Simulation summary

Task: estimate the PET-OMat-S (machine-learned potential) result for TiGe (space group Cmmm).
Answer: wavenumber of the lowest-lying optical phonon at the Brillouin zone centre (negative if imaginary) 87.66 1/cm